Computed values

hexagonal CuSc3Si2Zn3 (P-62m), (10-10) surface plane, 16.6 Å thick layer by PBEsol → workfunction 3.46 eV